compound & case & theory & remark & isotropic ⁷⁵As hyperfine coupling a [MHz] & axial ⁷⁵As hyperfine coupling b (A∥ = a + 2b) [MHz] \\
\hline
zinc-blende gallium(III) arsenide & Co replacing Ga (Co_Ga), charge -1, spin 3/2, about Td symmetry, nucleus: As with 1 Co at 2.42 Å and 3 Ga at 2.43 Å, 2.42 Å from the atom with the most spin, mean of 4 alike & PBEsol on HSE06 geometries & the isotropic part lacks core polarization; in a test radical the isotropic part was over 25% off the all-electron value & 45.6 & 6.24 \\